{"compound": "Ba₂ZnAl", "space_group": "R3m, #160", "method": "PBEsol", "c13 [GPa]": 6.69, "c33 [GPa]": 23.38, "c44 [GPa]": 2.36, "Poisson's ratio ν_H in the Hill approximation": 0.338, "v_L (polycrystal) [km/s]": 2.198, "transverse acoustic velocity v_T in polycrystalline form [km/s]": 1.088}
{"compound": "BaHfV₂O₈", "space_group": "P3̄m1, #164", "method": "r²SCAN", "c13 [GPa]": 37.73, "c33 [GPa]": 98.93, "c44 [GPa]": 28.50, "Poisson's ratio ν_H in the Hill approximation": 0.310}
{"compound": "CoPt5Ni4", "space_group": "P4/mmm", "method": "PBEsol", "c13 [GPa]": 195.6, "c33 [GPa]": 321.9, "c44 [GPa]": 136.9, "maximum spin magnetic moment on a single atom [Bohr magnetons]": 1.929, "Poisson's ratio ν_H in the Hill approximation": 0.309}
{"compound": "CaAuAs", "space_group": "P6̄m2, #187", "method": "PBEsol", "c13 [GPa]": 26.62, "c33 [GPa]": 79.23, "c44 [GPa]": 20.51, "Poisson's ratio ν_H in the Hill approximation": 0.321, "v_L (polycrystal) [km/s]": 3.677, "transverse acoustic velocity v_T in polycrystalline form [km/s]": 1.888}
{"compound": "Ti₂FePt", "space_group": "P4/mmm, #123", "method": "PBEsol", "c13 [GPa]": 160.3, "c33 [GPa]": 316.4, "c44 [GPa]": 34.69, "Poisson's ratio ν_H in the Hill approximation": 0.376, "v_L (polycrystal) [km/s]": 5.224, "transverse acoustic velocity v_T in polycrystalline form [km/s]": 2.326}
{"compound": "Ag₂PbSnCl₆", "space_group": "R3, #146", "method": "PBEsol", "c13 [GPa]": 25.42, "c33 [GPa]": 28.02, "c44 [GPa]": 5.35, "Poisson's ratio ν_H in the Hill approximation": 0.436}
{"compound": "Ta₂AlC", "space_group": "R3m, #160", "method": "PBEsol", "c13 [GPa]": 130.4, "c33 [GPa]": 347.0, "c44 [GPa]": 154.2, "Poisson's ratio ν_H in the Hill approximation": 0.238, "v_L (polycrystal) [km/s]": 5.684, "transverse acoustic velocity v_T in polycrystalline form [km/s]": 3.335, "lab value": "Ta2AlC (211 MAX phase, P63/mmc): Poisson's ratio 0.2, longitudinal speed of sound 5350 m/s, transverse speed of sound 3.25 km/s"}
{"compound": "CaCu2Al", "space_group": "R3m", "method": "PBEsol", "c13 [GPa]": 19.47, "c33 [GPa]": 86.07, "c44 [GPa]": 8.79, "Poisson's ratio ν_H in the Hill approximation": 0.325}